Calculated properties

We ran r²SCAN on the Be-S pair (Be_Ga–S_N) in wurtzite gallium mononitride (in the q = 0 charge state) and found that its net Bader charge of one nitrogen atom located 4.3 Å from the centre of the defect is -1.61 e.
When a Si atom (in C4H12NSi; bonded to 2 H and N, and to Si of the surface) of reacted SiH2(NEt2)2 (split into C4H12NSi (on Si) and C4H10N (on Si)) on unpassivated silicon (100) in the p(2×2) tilted-dimer structure (at a coverage of 0.42/nm²) is calculated with r²SCAN ΔSCF on r²SCAN+rVV10 geometries (remark: not checked against measurements; other products may be lower), the Si 2p3/2 chemical shift relative to Si bonded to 2 H and 2 N in gaseous bis(diethylamino)silane is 0.04 eV, the initial-state part of the Si 2p3/2 shift (relative to Si bonded to 2 H and 2 N in gaseous SiH2(NEt2)2) is 2.18 eV and the final-state (screening) part of the Si 2p3/2 shift (relative to Si bonded to 2 H and 2 N in gaseous SiH2(NEt2)2) is -2.14 eV.
When the gas-phase dissociation La(allyl)3 → La(allyl)2 + allyl is calculated with ωB97M-V//ωB97X-D3(BJ) (remark: not checked against measurements), the BDE(0 K) is 3.10 eV.
We ran r²SCAN+rVV10 on the band of the bend of OH bonded to Hf (one mode per cell) at the reacting site before the step O-H* + TaCl5 → O-TaCl4* + HCl on hydroxylated m-HfO2(-111) (2.3 terminal OH and 2.3 μ-OH per nm²) (cell area 1.3 nm²) (remark: not checked against measurements) and found that its IIR per cell (E ⊥ surface) is 23 km/mol.
We ran PBEsol on rescaled r²SCAN geometries on cleavage fracture on (10-10) planes in lithium metaniobate (space group R3c) (LiNbO3-type structure, a corrugated cut whose sides interlock by 0.24 Å, with O outermost on one side and Li and O on the other) (remark: not checked against measurements; a lower magnetic state may have been missed; may depend on the slab's thickness) and found that its ideal work of separation W_sep to create two unrelaxed surfaces is 5.25 J m-2.
When Al on Mg's site next to F on O's site in MgO (space group Fm-3m) (in its lowest form at each charge) is calculated with HSE (remark: the pair may not be bound; not checked against measurements), the ε(+2/0) − E_VBM at ΔV/V = -1.5% (hydrostatic) is 5.990 eV, the ε(+2/0) − E_VBM at ΔV/V = +1.5% (hydrostatic) is 5.848 eV, the (+2/0) transition level above the valence band maximum under -2% biaxial (001) in-plane strain, for the lowest-energy orientation is 5.893 eV, the (+2/0) transition level above the valence band maximum under +2% biaxial (001) in-plane strain, for the lowest-energy orientation is 5.717 eV, the (+2/0) charge transition level above the VBM at -1% strain under uniaxial stress along [110], most favorable defect orientation is 5.895 eV and the (+2/0) charge transition level above the VBM at +1% strain under uniaxial stress along [110], most favorable defect orientation is 5.815 eV.
We ran r²SCAN ΔSCF on r²SCAN+rVV10 geometries on an O atom (in C4H13N2OSn; bonded to H and Sn, and to Zn of the surface; donating an H bond to O) of the adsorbed product of the step O-Sn(NMe2)3* + H2O → O-Sn(NMe2)2(OH)* + HNMe2 (earlier: Sn(NMe2)4 binds at O-H and loses NMe2 as HNMe2) on hydroxyl-covered wurtzite-type ZnO(0001) bearing 5.6 bridge-bonded OH groups per square nanometer (at a coverage of 0.92/nm²) (remark: its lab check passed, but had no case like this; the slab has an unscreened polarization field; the product may have lower forms) and found that its final-state component of the O 1s CLS (referenced to the substrate line) is 0.91 eV.
We ran r²SCAN+rVV10//rev-vdW-DF2 on SiH2I2 adsorbed on Ru/Si-terminated CsCl-type RuSi(110) precovered with 12.3 F per nm² (0.97 nm² cell) (remark: the same calculation in rev-vdW-DF2 missed its lab check on clean surfaces; the surface itself rearranges; the layer rearranges into a lower form than its reference; an adsorbed state may be short-lived; it may split as it lands; the layer has a lower arrangement that the search missed; may include a further rebuilding of the surface) and found that its adsorption energy (negative values indicate binding) is -0.75 eV.
We ran r²SCAN molecular dynamics on the recoil ejection of P from the surface of clean GaP(110) (single recoil event of 11.29 eV, P knocked outward at 0° to the surface normal, starting 2.13 Å below the highest atom, 4 P-Ga bonds to the substrate, 1.25 nm² supercell at 0 K) and found that its sphere-integrated magnetic moment on the P after 6.54 fs is 0.00 Bohr magnetons, its sphere-integrated magnetic moment on the P after 13.72 fs is 0.00 Bohr magnetons, its sphere-integrated magnetic moment on the P after 21.58 fs is 0.00 Bohr magnetons, its sphere-integrated magnetic moment on the P after 30 fs is 0.26 Bohr magnetons, its sphere-integrated magnetic moment on the P after 41.14 fs is 0.42 Bohr magnetons and its sphere-integrated magnetic moment on the P after 52.16 fs is 0.30 Bohr magnetons.
When the reaction W(CO)6 → W(CO)5* + CO* (dissociative adsorption) on Pt(111) clean surface (1.07 nm² surface cell) is calculated with RPBE//r²SCAN+rVV10 (remark: not checked against measurements; its electronic state is in doubt), the binding energy before reaction (negative if bound) is -0.06 eV, the product energy referenced to the separated reactants is -0.98 eV and the reaction energy for the lowest-energy site found, from separated reactants to product is -1.04 eV.
We ran rev-vdW-DF2//r²SCAN+rVV10 on the etch step (*Ge)(*Si)GeCl2 + Cl(g) → (*Ge)GeCl3 + *Si• (Cl• breaking the Ge-Si back bond, from the Ge side; once the site has reacted with 1 Cl2) on (100)-(2×1) Si0.5Ge0.5 with one Cl on each dimer atom (at a site where one Ge atom starts bonded to Cl at 2.18, Cl at 2.27, Si at 2.44, Ge at 2.53 Å, 1.22 nm² cell) (remark: r2SCAN+rVV10 missed its lab check on barriers; includes the strain of a crowded layer; one random arrangement of the alloy; semilocal DFT tends to lower or remove radicals' barriers; the path was followed in a higher electronic state; the saddle may be that of another motion; without the halogen atom's spin-orbit coupling) and found that its transition state energy with respect to the separated reactants is -0.19 eV.
We ran r²SCAN on vacancy-assisted Zn migration in zirconium boride (space group P6/mmm) (occupying the Zr lattice site, associated with a missing Zr atom) (remark: not checked against measurements; may not be converged with the cell's size) and found that its vacancy–solute binding energy, positive for attraction is -0.15 eV.
When Si–N bond cleavage by F⁻ in the silicon nitride cluster model SiF3-N(SiH3)2 in aqueous solution (6 additional explicit water molecules, 1 M etchant, associative pathway, not the lowest path found) is calculated with PBE0-D3(BJ)/SMD//B3LYP-D4 (remark: this method missed its lab check; rough, as a constrained structure stands in for a saddle; ωB97M-V's Si-N barriers are far below those from measured etch rates), the effective activation Gibbs energy at 25 °C (maximum rise above the lowest preceding minimum, reactants included) is 48.8 kJ mol⁻¹.
We ran r²SCAN on a Zn atom (neighbours O at 2.02, 2.06, 2.07 and 2.12 Å; H at 1.72 Å; nearest metal Zn at 2.82 Å; 1.72 Å from the defect) at an O vacancy with one H 4.4 Å away (charge +1; as H on metal; the missing O was bonded to 2 Ga and 1 Zn; the metals nearest to the vacant site are Ga at 1.8 Å, Ga at 2.0 Å, Zn at 2.7 Å, Zn at 2.9 Å and Zn at 3.2 Å) in amorphous InGaZnO4 (cooled at 3 K/ps) (remark: such values missed their lab check; a learned potential made the glass) and found that its ⁶⁷Zn quadrupolar coupling constant C_Q is 17.3 MHz and its asymmetry parameter η of the electric field gradient tensor is 0.23.
We ran HSE06 on r²SCAN geometries on a Ga atom (bonded to 5 O at 1.84 to 2.21 Å) in amorphous In-Ga-Zn oxide (In:Ga:Zn = 10:1:1) (defect-free, quenched sample 7) (remark: such values missed their lab check; a learned potential made the glass) and found that its C_Q (e²qQ/h) of ⁷¹Ga is 19.7 MHz.
When the W-H pair (W_Hf–H_i) in hafnium zirconate (space group Pc) (spin-polarized, total moment 2 μB at charge state -1 and 1 μB at charge state -2, not the lowest-energy structure but a metastable one at charge state -2) is calculated with HSE06 + one-dimensional multiphonon theory (remark: such values missed their lab check badly, and real capture can be far faster), the electron trapping cross-section at 300 K, direct multiphonon mechanism, trap charge -1 before capture is 1.9e-16 cm², the electron trapping cross-section at 150 K, direct multiphonon mechanism, trap charge -1 before capture is 5.8e-17 cm², the electron trapping cross-section at 450 K, direct multiphonon mechanism, trap charge -1 before capture is 3e-16 cm², the electron capture coefficient Cn at 300 K by direct multiphonon capture, initial charge state -1 is 1.6e-09 cm³/s and the activation energy of the electron capture cross-section near 300 K, charge state -1 is 0.03 eV.
We ran HSE06 on r²SCAN geometries on an O atom (bonded to 4 In; 3.84 Å from the defect) at interstitial H (charge -1; as a hydroxyl; nearest metals In at 2.5 Å, In at 2.6 Å, In at 2.8 Å, In at 2.9 Å and In at 3.0 Å) in amorphous In2O3 (remark: such values missed their lab check; a learned potential made the glass; it may ionize in a larger cell; metals trap two of the electrons, and in HSE06 such forms are almost never as stable as charge +1; includes a lasting rearrangement of the glass) and found that its C_Q(¹⁷O) is -1.79 MHz.
When La on Zr's site next to Ta on Zr's site in monoclinic ZrO2 (space group P21/c) (charge -1, spin 1/2, about C1 symmetry, nucleus: O with 1 Ta at 2.14 Å and 3 Zr at 2.17 to 2.26 Å, 2.14 Å from the atom with the most spin) is calculated with DD-PBE0 on HSE06 geometries, the isotropic part of the ¹⁷O hyperfine tensor is 1.12 MHz, the electron–nuclear dipolar coupling constant T for ¹⁷O (A∥ = A_iso + 2T) is -3.34 MHz, the oxygen-17 quadrupole coupling constant (QCC) is -1.05 MHz and the ∫(ρ↑ − ρ↓) dV over the atom's Voronoi cell is 0.035 electrons.
We ran CCSD(T)//ωB97X-D3(BJ) on the gas-phase dissociative electron attachment e⁻ + FeCp2 → FeCp⁻ + Cp (remark: not checked against measurements; some of this molecule's thresholds have a large triples correction) and found that its 0 K thermochemical limit for the reaction is 4.19 eV.
When the reaction CCTBA → CO* + C11H10Co2O5* (dissociative adsorption) on Co(0001) clean surface (0.84 nm² surface cell) is calculated with r²SCAN+rVV10 (remark: crowded by its periodic images), the TS bond length of the Co–C bond that is cleaved is 2.35 Å and the lower bound on the imaginary frequency of the transition state is 154 1/cm.
We ran RPBE on rescaled r²SCAN geometries on a Br interstitial in molybdenum mononitride (space group Pnma) (other low-energy position, Br in place of a host N pushed off-site, Br neighbors Mo ×6 and N ×9, Br offset 0.12 Å from the nearest regular N lattice site) (remark: not checked against measurements; the small cell strains the interstitial, raising its energy) and found that its energy relative to the most stable r2SCAN site (Br with 6 Mo and 8 N neighbors, host N displaced off the lattice sites) excluding zero-point energy is 0.34 eV.
When an N atom (bonded to 2 C and Zr, and to Rh of the surface; one of 3 alike) of intact adsorbed ZrCp(NMe2)3 on bare Rh(111) (coverage 1.01 per nm²) is calculated with r²SCAN ΔSCF on r²SCAN+rVV10 geometries (remark: not checked against measurements), the core-level N 1s binding-energy shift (relative to N bonded to 2 C and Zr in gaseous ZrCp(NMe2)3, a mean over 3 such atoms, after adding the adsorbate-free surface's work function) is 1.08 eV, the initial-state part of the N 1s shift (relative to N bonded to 2 C and Zr in gaseous ZrCp(NMe2)3, a mean over 3 such atoms, after adding the adsorbate-free surface's work function) is 3.36 eV and the final-state (screening) part of the N 1s shift (relative to N bonded to 2 C and Zr in gaseous ZrCp(NMe2)3, a mean over 3 such atoms, after adding the adsorbate-free surface's work function) is -2.28 eV.
When Fe on Pb's site in Pb2ZrTiO6 (space group R3m) (on the 3a site with 9 O neighbours at a mean 2.77 Å) is calculated with r²SCAN with HSE06 band edges (remark: not converged with the cell's size; a lower state may be missing; less sure for a partly filled d or f shell; the carriers may be the host's own; a charge may not be stable; the host's gap is unsure; this method missed its lab check), the (-/2-) charge transition level above the VBM is 3.54 eV and the (-/2-) charge transition level below the CBM is 0.34 eV.
We ran rev-vdW-DF2 on the band of the O-H stretch of hydrogen-bonded OH bonded to Si (one mode per cell) at the reacting site after the step O-Mo(NMe2)3* → O-MoH(NMe2)2* + MeN=CH2 (earlier: Mo(NMe2)4 binds at O-H and loses NMe2 as HNMe2) on α-cristobalite SiO2(101) with 4.9 single silanols per nm² (1.6 nm² cell) (remark: the product may have lower forms) and found that its average length of the stretching bonds is 0.990 Å.
When F interstitial in amorphous Ga-Zn-O (Ga:Zn = 1:2) (site where it relaxes to a fluoride ion in the -1 charge state, d(F–Ga) = 1.92 Å, d(F–Zn) = 2.25, 2.31 Å, EF = EC, μ_F = ½E(F2)) is calculated with HSE06 (relaxed in HSE06) (remark: a learned potential made the glass; not checked against measurements; one site in one model; includes a lasting rearrangement of the glass), the E^f (q = -1) is -3.08 eV.
When the ligand transfer F* + SiBr4 → Br* + SiFBr3, which hands Br to a top Zr atom (originally bonded to 6 F) on (100)-oriented β-ZrF4 surface (1.54 nm² surface cell) is calculated with r²SCAN+rVV10 (remark: the product has a lower form), the length of the Br–Zr bond formed in the reaction, in the product geometry is 2.50 Å.
When CH2CHC(ads) → CHCHC(ads) + H(ads) on the Ir(100) surface is calculated with optB88-vdW//rev-vdW-DF2 (remark: the same calculation in rev-vdW-DF2 missed its lab check), the ETS − EIS, with the adsorbed reactant as initial state is 0.58 eV.
We ran LDA on Mg-substituted perovskite SrZrO3 (1 Mg on Sr sites per 8 formula units) (zero-stress equilibrium, Pm structure, pseudocubic a ≤ b ≤ c, single domain, 0 K, fixed strain) (remark: the same calculation in r2SCAN+rVV10 missed its lab check) and found that its smallest principal component of the static permittivity tensor is 26.6, its middle principal value of the diagonalised static permittivity tensor is 30.2 and its largest eigenvalue of the static dielectric tensor is 31.6.
We ran HSE06 on r²SCAN geometries on cubic BN (F-43m) doped with S on 6.25% of the N sites (5.3×10²¹ cm⁻³) (non-SOC calculation, ordered array of neutral impurities, host at its undoped r2SCAN lattice constants) (remark: not checked against measurements; the Fermi level is uncertain) and found that its EF − EC is 1.100 eV.
When interstitial Zn in amorphous W4N (relaxed from the largest voids, site-averaged) is calculated with PBEsol on r²SCAN geometries (remark: not checked against measurements; a learned potential made the glass), the solution energy referenced to bulk Zn is 0.78 eV.
We ran r²SCAN+rVV10 on CdI2-type ZnBr2 antiparallel bilayer on the sliding pathway from AbC AcB to AbC BaC (site letters run upward through the stack, cations lowercase and anions uppercase) (remark: this method missed its lab check; rough, as the fitted sliding curve is poor) and found that its width of a shear domain wall in the Frenkel–Kontorova model is 3.25 nm.
When an O atom (bonded to 1 In, 1 Ga and 2 Zn at 1.96 to 2.32 Å) in amorphous oxide with a metal composition of In:Ga:Zn = 3:2:1 (undefected host, quenched structure no. 3) is calculated with HSE06 on r²SCAN geometries (remark: such values missed their lab check; a learned potential made the glass), the C_Q(¹⁷O) is -1.53 MHz.